Relaxed structures from a DFT study of one He atom in amorphous MgAl2O4

They can include metastable forms, forms that only their symmetry keeps from distorting, and reference structures, such as a clean host or a free molecule. Many lattices were held, and may come from another functional. Learned potentials proposed many of the starting structures, and made any amorphous part.

A cell of the film with one added He (30 Al, 1 He, 15 Mg and 60 O atoms), relaxed in r2SCAN+rVV10:
106
Lattice="10.4518 0.0204 -0.0402 0.0217 10.2673 0.183 -0.0397 0.1806 10.4863" pbc="T T T"
O 2.268 0.429 0.189
O 7.097 3.309 0.295
O 1.294 7.885 0.383
Mg 5.014 9.569 0.447
Al 6.51 5.015 0.5
O 3.912 7.974 0.525
Mg 9.914 6.546 0.6
O 8.545 8.115 0.645
Al 0.885 9.579 0.727
Al 8.323 9.954 0.692
Al 8.761 2.964 1.045
O 6.482 6.739 0.978
He 0.709 2.269 1.104
Mg 5.483 2.543 1.23
O 9.426 4.654 1.18
O 3.529 2.916 1.351
O 8.475 1.18 1.51
Al 2.529 4.343 1.5
Al 3.023 1.237 1.602
Al 2.599 7.572 1.628
O 4.626 0.602 1.722
O 6.663 9.452 1.672
O 3.233 5.924 1.987
O 5.892 4.549 2.189
Al 6.974 7.797 2.288
O 0.187 9.353 2.334
O 0.244 6.428 2.462
Al 4.845 5.847 2.769
Al 5.962 0.301 2.867
O 9.42 2.959 2.926
Al 10.185 4.736 2.852
O 2.073 1.147 3.048
O 6.304 2.112 3.038
O 1.537 4.068 2.985
O 2.595 8.637 3.019
Al 10.047 7.881 3.131
O 5.467 7.4 3.31
Al 8.582 1.322 3.386
O 8.331 7.619 3.39
Al 5.809 3.591 3.943
Al 1.267 9.816 3.855
O 4.291 4.682 4.033
O 7.465 10.184 4.027
Mg 0.753 2.354 4.063
O 10.153 0.666 4.166
Mg 4.096 8.546 4.292
Al 2.609 4.463 4.42
O 4.96 10.264 4.506
Mg 3.477 1.306 4.719
O 10.092 4.84 4.662
O 0.406 8.316 4.654
O 6.976 4.566 4.819
Mg 7.757 8.501 5.021
O 8.127 1.909 5.17
O 2.409 2.957 5.32
Mg 6.398 0.997 5.352
O 5.095 2.518 5.396
O 2.193 10.165 5.407
Mg 8.675 3.752 5.466
O 2.141 5.786 5.458
Al 9.507 1.021 5.875
O 0.087 2.425 6.068
Al 0.508 5.47 6.073
Al 6.674 5.591 6.204
O 6.721 7.325 6.179
O 3.901 8.138 6.25
Al 10.432 8.369 6.286
O 9.026 9.444 6.323
O 9.889 6.757 6.63
Mg 3.555 6.304 6.701
Al 2.687 9.312 6.823
O 5.087 5.053 6.875
Al 1.574 2.874 6.971
Al 4.929 3.294 6.976
O 8.098 4.945 7.189
Mg 5.563 8.504 7.254
O 6.51 10.256 7.29
O 0.981 4.478 7.491
O 1.24 8.579 7.508
O 9.129 0.996 7.664
O 6.287 2.679 7.938
O 3.409 2.985 7.923
O 3.483 10.329 7.935
Al 8.161 9.786 7.991
Al 8.821 6.409 8.089
O 1.312 1.814 8.467
O 8.263 8.093 8.465
Al 6.088 1.053 8.557
O 3.167 6.564 8.624
Mg 7.628 3.831 8.84
Al 3.025 1.252 8.947
Al 10.109 1.522 8.985
Mg 1.396 7.329 9.024
Mg 3.318 4.601 9.166
O 10.205 6.298 9.205
O 5.704 8.063 9.172
Mg 0.277 4.431 9.397
O 7.355 0.179 9.454
O 7.601 5.835 9.542
O 4.726 1.171 9.651
O 9.415 2.994 9.696
Al 4.442 7.002 9.817
Al 7.29 7.594 9.929
O 4.893 5.291 10.12
O 9.963 10.455 10.291
O 1.838 4.679 10.417

A cell of the film with one added He (30 Al, 1 He, 15 Mg and 60 O atoms), relaxed in r2SCAN+rVV10:
106
Lattice="10.4518 0.0204 -0.0402 0.0217 10.2673 0.183 -0.0397 0.1806 10.4863" pbc="T T T"
O 2.254 0.454 0.192
O 7.141 3.333 0.328
O 1.302 7.888 0.393
Mg 5.02 9.585 0.445
Al 6.496 5.019 0.497
O 3.928 7.986 0.515
Mg 9.947 6.565 0.591
O 8.548 8.113 0.65
Al 0.885 9.589 0.734
Al 8.33 9.95 0.683
Al 8.831 2.933 1.014
O 6.494 6.736 0.99
O 9.678 4.556 1.052
Mg 5.499 2.558 1.244
O 3.551 2.926 1.375
O 8.488 1.169 1.504
Al 2.549 4.348 1.493
Al 3.013 1.258 1.601
Al 2.623 7.595 1.62
O 4.615 0.608 1.722
O 6.657 9.468 1.666
O 3.228 5.941 1.988
O 5.861 4.55 2.188
Al 6.961 7.821 2.289
O 0.178 9.357 2.333
O 0.164 6.425 2.48
Al 10.233 4.71 2.822
Al 4.834 5.855 2.78
Al 5.947 0.311 2.867
O 9.405 2.975 2.893
He 8.107 5.316 2.912
O 2.051 1.163 3.04
O 6.301 2.121 3.047
O 1.562 4.075 2.982
O 2.593 8.655 3.01
Al 10.02 7.902 3.14
O 5.457 7.412 3.307
Al 8.565 1.334 3.378
O 8.306 7.68 3.406
Al 1.254 9.829 3.851
Al 5.79 3.594 3.958
O 7.445 10.202 4.03
Mg 0.74 2.364 4.075
O 4.285 4.701 4.053
O 10.137 0.677 4.155
Mg 4.085 8.558 4.288
Al 2.603 4.464 4.433
O 4.946 10.275 4.507
O 0.412 8.326 4.649
Mg 3.465 1.316 4.718
O 10.118 4.792 4.659
O 6.949 4.557 4.858
Mg 7.707 8.519 5.034
O 8.12 1.92 5.165
Mg 6.392 1.006 5.348
O 2.396 2.958 5.328
O 5.08 2.519 5.401
O 2.18 10.186 5.407
Mg 8.668 3.757 5.491
O 2.131 5.781 5.474
Al 9.495 1.014 5.865
O 0.073 2.418 6.075
Al 0.505 5.44 6.09
Al 6.653 5.596 6.234
O 6.679 7.331 6.19
O 3.878 8.143 6.23
Al 10.416 8.355 6.274
O 9.009 9.43 6.306
O 9.881 6.739 6.614
Mg 3.554 6.313 6.69
Al 2.668 9.315 6.815
O 5.068 5.048 6.903
Al 1.556 2.867 6.981
Al 4.928 3.287 6.985
O 8.086 4.952 7.206
Mg 5.52 8.526 7.263
O 6.505 10.256 7.283
O 0.966 4.463 7.526
O 1.22 8.583 7.498
O 9.124 0.971 7.65
O 6.294 2.68 7.943
O 3.412 2.963 7.926
O 3.502 10.283 7.95
Al 8.154 9.769 7.98
Al 8.839 6.404 8.093
O 1.324 1.755 8.43
O 8.27 8.082 8.463
Al 6.096 1.05 8.554
O 3.176 6.586 8.611
Al 3.035 1.241 8.931
Mg 7.642 3.822 8.851
Al 10.125 1.488 8.957
Mg 1.406 7.344 9.018
Mg 3.322 4.611 9.124
O 10.225 6.319 9.199
O 5.719 8.055 9.17
Mg 0.242 4.443 9.534
O 4.732 1.17 9.644
O 7.629 5.828 9.571
O 7.377 10.434 9.631
O 9.416 2.942 9.666
Al 4.447 7.008 9.807
Al 7.301 7.589 9.932
O 4.898 5.295 10.103
O 9.965 10.432 10.275
O 1.892 4.679 10.401

A cell of the film with one added He (30 Al, 1 He, 15 Mg and 60 O atoms), relaxed in r2SCAN+rVV10:
106
Lattice="10.4518 0.0204 -0.0402 0.0217 10.2673 0.183 -0.0397 0.1806 10.4863" pbc="T T T"
O 2.272 0.44 0.092
O 7.081 3.301 0.344
O 1.321 7.896 0.326
Mg 5.012 9.536 0.455
Al 6.563 5.028 0.561
Mg 9.877 6.501 0.583
O 3.966 7.901 0.576
O 8.597 8.118 0.601
Al 0.903 9.584 0.709
Al 8.351 9.928 0.714
O 6.517 6.752 1.002
Al 8.749 2.955 1.084
O 3.503 2.94 1.288
O 9.259 4.695 1.274
Mg 5.472 2.663 1.361
Al 3.006 1.247 1.529
O 8.448 1.164 1.53
Al 2.466 4.327 1.536
O 4.658 0.681 1.639
Al 2.581 7.518 1.583
O 6.643 9.426 1.692
O 3.197 5.883 2.027
O 5.881 4.568 2.234
O 0.106 9.314 2.277
O 0.264 6.403 2.421
Al 6.877 7.786 2.361
O 1.909 1.109 2.848
Al 4.798 5.83 2.818
Al 5.945 0.328 2.857
O 9.472 2.916 2.917
Al 10.151 4.734 2.869
O 2.547 8.634 2.909
O 1.518 4.048 3.031
O 6.284 2.128 3.108
Al 10.003 7.839 3.074
Al 8.609 1.288 3.391
O 5.379 7.4 3.353
O 8.294 7.586 3.371
Al 1.229 9.784 3.728
Mg 0.782 2.296 3.987
Al 5.809 3.585 4.037
O 7.461 10.176 4.022
O 4.294 4.652 4.085
O 10.161 0.621 4.176
Mg 3.963 8.644 4.296
Al 2.61 4.44 4.45
O 4.951 10.307 4.502
O 0.35 8.274 4.602
O 10.06 4.886 4.661
O 7.021 4.55 4.837
Mg 7.827 8.51 5.01
Mg 3.551 1.256 5.147
O 8.147 1.898 5.163
O 2.286 9.97 5.172
Mg 6.427 0.99 5.336
O 2.43 2.93 5.344
O 5.151 2.535 5.52
Mg 8.718 3.729 5.492
O 2.167 5.798 5.465
Al 9.518 1.016 5.876
O 0.093 2.423 6.019
Al 0.51 5.511 6.045
Al 6.734 5.577 6.21
O 6.823 7.301 6.151
Al 0.007 8.361 6.289
O 9.063 9.459 6.344
O 3.959 8.184 6.358
Mg 3.584 6.31 6.743
O 9.918 6.786 6.653
Al 2.68 9.356 6.732
Al 1.539 2.892 6.947
O 5.151 5.09 6.904
Al 4.973 3.339 7.086
O 3.201 0.594 7.207
O 8.137 4.926 7.215
Mg 5.701 8.427 7.245
O 6.55 10.238 7.278
O 0.956 4.496 7.438
O 1.276 8.616 7.474
O 9.146 1.028 7.675
O 3.446 3.088 8.03
Al 8.208 9.791 8.012
O 6.3 2.679 8.052
Al 8.831 6.409 8.093
Al 6.129 1.013 8.545
O 1.265 1.961 8.504
O 8.258 8.089 8.453
O 3.174 6.527 8.668
Al 3.001 1.353 8.811
Mg 7.632 3.855 8.904
Al 10.095 1.557 9.026
Mg 1.382 7.302 8.994
He 3.105 9.068 9.085
O 10.208 6.262 9.202
O 5.717 8.039 9.172
Mg 0.307 4.392 9.326
Mg 3.322 4.601 9.302
O 4.633 0.862 9.401
O 7.615 5.841 9.561
O 7.404 10.433 9.651
O 9.415 3.02 9.764
Al 4.483 6.965 9.838
Al 7.31 7.602 9.949
O 9.95 0.203 10.107
O 4.939 5.275 10.164
O 1.766 4.71 10.465

A cell of the film with one added He (30 Al, 1 He, 15 Mg and 60 O atoms), relaxed in r2SCAN+rVV10:
106
Lattice="10.4518 0.0204 -0.0402 0.0217 10.2673 0.183 -0.0397 0.1806 10.4863" pbc="T T T"
O 2.234 0.469 0.197
O 7.108 3.318 0.328
O 1.293 7.907 0.388
Al 6.493 5.016 0.505
O 3.936 8.029 0.453
Mg 5.018 9.619 0.461
Mg 9.891 6.558 0.605
O 8.501 8.105 0.669
Al 0.868 9.598 0.748
Al 8.308 9.948 0.696
Al 8.788 2.932 1.038
O 6.43 6.748 0.969
O 9.568 4.578 1.106
Mg 5.48 2.573 1.266
O 3.541 2.945 1.419
O 8.467 1.17 1.521
Al 2.528 4.364 1.535
Al 2.995 1.272 1.609
Al 2.652 7.64 1.561
O 4.608 0.639 1.73
O 6.639 9.474 1.68
O 3.248 5.971 1.913
O 5.882 4.569 2.208
Al 6.935 7.813 2.277
O 0.128 9.358 2.334
O 0.112 6.427 2.476
Al 4.822 5.867 2.765
Al 5.941 0.322 2.875
O 9.395 2.972 2.928
Al 10.187 4.726 2.857
O 2.596 8.745 2.922
O 2.013 1.184 3.035
O 1.548 4.119 3.031
O 6.299 2.131 3.061
Al 9.973 7.901 3.136
O 5.416 7.432 3.295
Al 8.549 1.331 3.393
O 8.264 7.64 3.409
He 2.033 6.714 3.798
Al 1.226 9.838 3.829
Al 5.787 3.615 3.959
O 4.253 4.716 4.037
O 7.436 10.199 4.036
Mg 0.716 2.362 4.082
O 10.12 0.665 4.164
Mg 4.048 8.592 4.269
Al 2.599 4.423 4.502
O 4.939 10.286 4.513
O 0.395 8.314 4.637
Mg 3.452 1.309 4.722
O 10.102 4.811 4.692
O 6.96 4.582 4.835
Mg 7.694 8.518 5.03
O 8.103 1.914 5.178
Mg 6.374 1.018 5.356
O 5.069 2.542 5.404
O 2.379 2.902 5.35
O 2.191 10.14 5.365
Mg 8.652 3.75 5.481
O 2.138 5.635 5.667
Al 9.475 1.005 5.876
O 0.054 2.405 6.07
Al 0.469 5.388 6.171
Al 6.661 5.601 6.227
O 6.678 7.334 6.183
O 3.86 8.12 6.216
Al 10.41 8.344 6.269
O 9.003 9.422 6.313
O 9.885 6.735 6.647
Mg 3.576 6.301 6.747
Al 2.66 9.305 6.8
O 5.088 5.046 6.904
Al 1.526 2.84 7.003
Al 4.909 3.292 7
O 8.078 4.951 7.214
Mg 5.509 8.525 7.234
O 6.495 10.25 7.282
O 1.214 8.588 7.492
O 0.857 4.386 7.599
O 9.098 0.972 7.663
O 6.276 2.669 7.946
O 3.383 2.973 7.939
O 3.498 10.302 7.907
Al 8.14 9.761 7.986
Al 8.831 6.399 8.114
O 1.302 1.708 8.425
O 8.272 8.079 8.476
Al 6.075 1.04 8.551
O 3.144 6.555 8.648
Al 3.014 1.224 8.926
Mg 7.62 3.814 8.855
Al 10.102 1.482 8.973
Mg 1.384 7.354 9.023
O 5.713 8.002 9.112
Mg 3.282 4.585 9.181
O 10.215 6.316 9.227
O 4.705 1.161 9.635
Mg 0.205 4.434 9.557
O 7.627 5.823 9.588
O 7.344 10.417 9.642
O 9.397 2.931 9.704
Al 4.452 6.987 9.805
Al 7.274 7.587 9.922
O 4.894 5.267 10.102
O 9.937 10.425 10.288
O 1.841 4.628 10.449

A cell of the film with one added He (30 Al, 1 He, 15 Mg and 60 O atoms), relaxed in r2SCAN+rVV10:
106
Lattice="10.4518 0.0204 -0.0402 0.0217 10.2673 0.183 -0.0397 0.1806 10.4863" pbc="T T T"
O 2.275 0.463 0.192
O 7.145 3.32 0.305
O 1.316 7.895 0.399
Mg 5.025 9.594 0.44
Al 6.521 5.018 0.493
O 3.938 7.998 0.5
Mg 9.938 6.561 0.608
O 8.541 8.114 0.631
Al 0.907 9.597 0.731
Al 8.34 9.956 0.672
Al 8.826 2.943 1.022
O 6.472 6.751 0.952
O 9.601 4.594 1.1
Mg 5.517 2.525 1.203
O 3.587 2.929 1.385
O 8.506 1.174 1.499
Al 2.584 4.351 1.495
Al 3.027 1.268 1.606
Al 2.645 7.602 1.617
O 6.669 9.489 1.645
O 4.616 0.596 1.726
O 3.266 5.949 1.971
O 5.935 4.577 2.195
Al 6.982 7.833 2.238
O 0.209 9.373 2.333
O 0.186 6.429 2.495
Al 10.247 4.712 2.835
Al 4.875 5.867 2.766
Al 5.96 0.313 2.861
O 9.428 2.971 2.903
O 2.068 1.172 3.044
O 6.31 2.122 3.023
O 1.585 4.083 2.971
O 2.613 8.655 3.015
Al 10.049 7.922 3.129
O 5.49 7.429 3.29
O 8.328 7.733 3.341
Al 8.589 1.33 3.375
Al 5.818 3.598 3.931
Al 1.277 9.839 3.856
O 4.311 4.7 4.025
O 7.459 10.214 4.02
Mg 0.754 2.377 4.087
O 10.158 0.676 4.157
Mg 4.11 8.553 4.285
Al 2.632 4.466 4.423
O 4.966 10.272 4.507
Mg 3.487 1.322 4.705
O 10.191 4.745 4.678
O 0.428 8.328 4.652
O 6.968 4.539 4.859
He 8.515 6.26 4.961
Mg 7.698 8.525 5.001
O 8.144 1.913 5.165
Mg 6.409 1.012 5.341
O 2.416 2.963 5.323
O 5.095 2.519 5.386
O 2.196 10.204 5.415
Mg 8.693 3.744 5.493
O 2.176 5.78 5.475
Al 9.516 1.004 5.865
O 0.098 2.403 6.09
Al 0.564 5.424 6.106
Al 6.66 5.595 6.229
O 6.664 7.335 6.168
O 3.879 8.152 6.229
Al 10.442 8.359 6.282
O 9.018 9.415 6.294
Mg 3.58 6.322 6.7
O 9.976 6.731 6.664
Al 2.685 9.335 6.823
O 5.082 5.043 6.9
Al 1.588 2.85 6.98
Al 4.946 3.282 6.971
O 8.112 4.966 7.195
Mg 5.523 8.541 7.247
O 6.522 10.259 7.273
O 1.016 4.448 7.538
O 1.232 8.626 7.516
O 9.148 0.957 7.65
O 6.318 2.678 7.924
O 3.435 2.952 7.921
Al 8.167 9.762 7.968
O 3.544 10.285 7.959
Al 8.876 6.398 8.102
O 1.347 1.747 8.433
O 8.29 8.072 8.445
Al 6.113 1.052 8.544
O 3.182 6.582 8.619
Mg 7.656 3.826 8.842
Al 3.061 1.246 8.936
Al 10.144 1.488 8.958
Mg 1.415 7.358 9.021
Mg 3.33 4.607 9.121
O 5.727 8.049 9.142
O 10.247 6.308 9.226
Mg 0.276 4.435 9.508
O 7.646 5.825 9.564
O 7.393 10.432 9.616
O 4.761 1.194 9.655
O 9.444 2.951 9.676
Al 4.467 7.003 9.809
Al 7.305 7.588 9.904
O 4.911 5.284 10.102
O 9.98 10.434 10.278
O 1.902 4.648 10.411

A cell of the film with one added He (30 Al, 1 He, 15 Mg and 60 O atoms), relaxed in r2SCAN+rVV10:
106
Lattice="10.5598 -0.0863 -0.0807 -0.0863 10.4013 -0.0627 -0.0807 -0.0627 10.5396" pbc="T T T"
O 9.005 1.077 -0.056
Al 0.286 9.253 0.016
O 5.923 5.769 0.051
O 10.454 3.329 0.445
O 1.91 8.742 0.56
Mg 2.749 0.162 0.73
Al 8.953 4.176 0.902
O 0.642 6.152 0.94
O 7.505 3.192 0.954
O 2.673 2.325 1.151
Al 1.93 7.246 1.386
O 5.707 8.707 1.398
O 10.046 9.511 1.48
Al 9.499 0.737 1.588
Mg 5.396 6.776 1.645
Al 1.069 2.921 1.692
O 3.425 6.403 1.798
O 5.543 1.446 2.235
Al 7.035 2.313 2.374
Al 5.322 10.107 2.379
O 9.309 4.804 2.498
O 3.5 10.256 2.491
O 0.25 1.666 2.552
O 1.625 4.311 2.639
O 8.123 0.911 2.691
Al 0.299 5.655 2.674
Mg 3.822 2.109 2.873
Al 3.245 5.032 2.871
O 4.611 3.989 2.974
O 1.053 7.359 3.034
Mg 10.326 8.884 3.316
O 6.109 6.357 3.424
O 7.207 3.437 3.74
Al 5.965 4.65 3.933
O 8.427 8.515 3.862
O 6.109 9.773 3.891
Al 2.981 9.624 4.079
Al 7.863 10.264 4.109
Mg 8.96 4.29 4.391
Al 7.197 7.397 4.435
O 1.28 9.881 4.384
Mg 0.555 1.367 4.513
O 3.295 7.972 4.528
O 2.543 2.438 4.569
O 2.944 5.438 4.565
O 0.423 5.497 4.574
Al 1.845 6.876 4.581
He 5.451 2.126 4.686
O 9.518 0.274 4.981
Al 1.588 4.057 5.096
O 4.077 0.208 5.226
O 8.145 6.057 5.211
O -0.023 3.134 5.333
Mg 4.567 6.78 5.502
O 5.679 4.941 5.68
O 6.099 8.021 5.728
Al 5.61 9.795 5.731
O 7.216 0.478 5.873
Al 3.273 1.605 6.031
O 1.116 7.419 6.061
Mg 9.747 6.829 6.191
O 8.124 3.705 6.411
Mg 0.964 9.421 6.355
Mg 6.698 2.305 6.625
Al 8.88 0.006 6.694
O 2.287 4.023 6.732
Al 7.282 5.306 6.703
Al 9.707 2.999 6.836
O 9.605 8.755 6.777
O 1.901 0.848 6.879
O 4.604 2.322 7.023
Mg 4.255 4.372 7.05
O 3.732 6.418 7.288
O 9.609 1.402 7.535
Al 2.111 7.097 7.5
O 5.039 10.084 7.462
O 8.346 6.488 7.747
O 2.257 8.816 7.852
O 10.389 3.808 8.201
O 6.239 5.053 8.214
O 7.963 9.867 8.154
Al 1.577 4.303 8.337
Al 8.612 8.24 8.348
O 1.127 6.056 8.423
Al 3.842 9.222 8.405
O 6.844 2.021 8.546
Al 1.94 0.832 8.62
Al 5.146 1.216 8.769
O 1.849 2.54 9.075
Mg 4.408 6.105 9.239
O 3.499 0.349 9.359
Al 7.651 0.688 9.373
Mg 10.285 2.083 9.395
O 3.075 4.657 9.44
Al 7.208 6.094 9.424
O 9.961 7.998 9.451
O 4.502 8.06 9.493
Mg 10.244 6.033 9.62
O 7.272 7.846 9.595
O 0.859 0.32 9.902
O 4.761 2.566 9.884
Mg 6.34 3.649 9.907
O 6.11 0.088 10.014
O 8.527 5.205 10.143
Al 3.168 3.062 10.158
Al 5.94 8.767 10.226

A cell of the film with one added He (30 Al, 1 He, 15 Mg and 60 O atoms), relaxed in r2SCAN+rVV10:
106
Lattice="10.5598 -0.0863 -0.0807 -0.0863 10.4013 -0.0627 -0.0807 -0.0627 10.5396" pbc="T T T"
O 5.924 5.776 0.078
Al 0.289 9.267 0.059
O 10.445 3.344 0.471
O 1.903 8.721 0.588
Mg 2.729 0.16 0.761
Al 8.94 4.178 0.935
O 7.491 3.191 0.985
O 0.583 6.171 0.997
O 2.685 2.38 1.198
Al 1.897 7.239 1.433
O 5.683 8.704 1.393
O 10.027 9.512 1.509
Al 9.487 0.744 1.582
Al 1.06 2.937 1.718
Mg 5.367 6.772 1.666
O 3.392 6.39 1.831
O 5.504 1.439 2.244
Al 6.994 2.302 2.394
Al 5.288 10.098 2.375
O 9.268 4.788 2.546
O 3.47 10.245 2.5
O 0.234 1.67 2.556
O 8.091 0.902 2.664
O 1.569 4.325 2.704
Al 0.245 5.672 2.735
Mg 3.808 2.102 2.936
Al 3.205 5.026 2.908
O 4.568 3.981 3.02
O 1.028 7.371 3.085
O 6.068 6.34 3.448
Mg 10.29 8.918 3.368
O 7.128 3.377 3.807
O 8.381 8.493 3.821
O 6.076 9.749 3.878
Al 5.919 4.635 3.977
Al 2.972 9.637 4.096
Al 7.827 10.24 4.065
Mg 8.901 4.257 4.425
Al 7.169 7.386 4.445
O 1.278 9.897 4.423
Mg 0.534 1.376 4.509
O 2.498 2.443 4.588
O 2.908 5.447 4.598
O 0.366 5.527 4.639
Al 1.835 6.896 4.622
O 3.285 7.991 4.567
O 9.496 0.246 4.918
Al 1.549 4.066 5.119
O 4.087 0.258 5.197
O 8.105 6.04 5.218
O -0.056 3.131 5.337
Mg 4.558 6.79 5.532
O 5.657 4.959 5.716
O 6.084 8.034 5.741
Al 5.595 9.809 5.718
O 7.2 0.479 5.837
Al 3.27 1.627 6.035
Mg 9.751 6.771 6.142
O 1.12 7.419 6.112
O 8.109 3.703 6.423
Mg 0.978 9.411 6.372
Al 8.842 -0.02 6.634
Mg 6.663 2.309 6.579
Al 7.268 5.301 6.727
O 9.507 8.687 6.659
Al 9.686 2.984 6.845
O 2.256 4.027 6.754
O 1.946 0.844 6.942
O 4.617 2.365 6.96
Mg 4.227 4.377 7.055
O 3.721 6.409 7.31
O 9.585 1.374 7.503
Al 2.106 7.087 7.55
O 5.027 10.11 7.454
O 8.358 6.452 7.763
O 2.268 8.805 7.886
O 7.971 9.848 8.12
He 0.142 9.95 8.122
O 10.386 3.777 8.209
O 6.236 5.056 8.245
Al 8.603 8.213 8.304
Al 1.568 4.303 8.368
Al 3.855 9.223 8.411
O 6.846 2.011 8.522
O 1.115 6.05 8.476
Al 1.987 0.858 8.687
Al 5.174 1.198 8.8
O 1.864 2.561 9.117
Mg 4.428 6.102 9.243
Al 7.683 0.681 9.332
O 3.537 0.339 9.4
Mg 10.297 2.106 9.416
Al 7.208 6.09 9.45
O 9.973 8.057 9.422
O 3.083 4.673 9.463
O 4.535 8.056 9.477
O 7.292 7.841 9.594
Mg 10.225 6.077 9.658
O 4.766 2.569 9.877
Mg 6.352 3.642 9.907
O 6.153 0.081 10.01
O 0.942 0.37 10.043
Al 3.187 3.09 10.199
O 8.525 5.206 10.174
Al 5.961 8.761 10.231
O 8.945 1.009 10.46

A cell of the film with one added He (30 Al, 1 He, 15 Mg and 60 O atoms), relaxed in r2SCAN+rVV10:
106
Lattice="10.5598 -0.0863 -0.0807 -0.0863 10.4013 -0.0627 -0.0807 -0.0627 10.5396" pbc="T T T"
O 5.928 5.795 0.032
Al 0.295 9.276 -0.013
O 10.463 3.348 0.43
O 1.915 8.755 0.528
Mg 2.762 0.175 0.698
Al 8.956 4.184 0.891
O 0.62 6.175 0.928
O 7.499 3.211 0.969
O 2.691 2.348 1.133
Al 1.923 7.261 1.361
O 5.722 8.727 1.364
He 8.365 7.322 1.471
O 10.062 9.544 1.454
Al 9.51 0.768 1.563
Mg 5.398 6.798 1.625
Al 1.085 2.945 1.674
O 3.425 6.426 1.776
O 5.547 1.455 2.242
Al 7.033 2.324 2.389
Al 5.332 10.113 2.36
O 3.51 10.254 2.45
O 0.26 1.692 2.533
O 9.309 4.799 2.496
O 1.627 4.34 2.62
O 8.137 0.929 2.673
Al 0.294 5.672 2.665
Mg 3.837 2.128 2.877
Al 3.247 5.057 2.851
O 4.612 4.012 2.959
O 1.061 7.384 3.015
Mg 10.348 8.918 3.291
O 6.121 6.373 3.401
O 7.169 3.412 3.789
Al 5.955 4.667 3.931
O 8.46 8.531 3.865
O 6.14 9.751 3.855
Al 2.998 9.655 4.046
Al 7.887 10.278 4.087
Mg 8.954 4.301 4.391
Al 7.201 7.426 4.413
O 1.301 9.915 4.358
Mg 0.572 1.402 4.493
O 2.538 2.477 4.537
O 2.951 5.47 4.544
O 3.308 8.01 4.523
O 0.426 5.528 4.56
Al 1.858 6.909 4.562
O 9.541 0.301 4.96
O 4.123 0.277 5.144
Al 1.591 4.09 5.082
O 8.148 6.081 5.187
O -0.016 3.163 5.323
Mg 4.577 6.816 5.496
O 5.684 4.994 5.668
O 6.111 8.05 5.716
Al 5.629 9.828 5.69
O 7.233 0.503 5.832
Al 3.305 1.649 5.976
O 1.126 7.448 6.042
Mg 9.752 6.863 6.145
Mg 0.977 9.453 6.325
O 8.14 3.74 6.398
Mg 6.699 2.341 6.55
Al 8.898 0.034 6.669
O 2.296 4.059 6.715
Al 7.292 5.338 6.686
O 1.946 0.876 6.841
Al 9.718 3.03 6.828
O 9.623 8.784 6.755
O 4.642 2.38 6.927
Mg 4.268 4.407 7.022
O 3.734 6.451 7.274
O 5.035 10.126 7.414
O 9.629 1.426 7.517
Al 2.113 7.129 7.486
O 8.368 6.507 7.723
O 2.261 8.851 7.829
O 7.972 9.889 8.12
O 10.403 3.836 8.193
O 6.246 5.085 8.194
Al 1.592 4.333 8.324
Al 8.623 8.261 8.319
O 1.141 6.086 8.418
Al 3.852 9.25 8.369
O 6.858 2.042 8.493
Al 1.96 0.855 8.583
Al 5.173 1.233 8.741
O 1.866 2.561 9.049
Mg 4.413 6.131 9.22
O 3.519 0.375 9.331
Al 7.672 0.718 9.333
Mg 10.309 2.104 9.377
O 3.082 4.682 9.434
Al 7.212 6.115 9.403
O 9.96 8.016 9.436
O 4.513 8.091 9.457
Mg 10.236 6.042 9.592
O 7.276 7.866 9.555
O 4.776 2.594 9.834
O 0.876 0.34 9.866
Mg 6.36 3.673 9.89
O 6.13 0.114 9.979
Al 3.183 3.081 10.137
O 8.518 5.199 10.12
Al 5.952 8.793 10.193
O 8.934 1.046 10.457
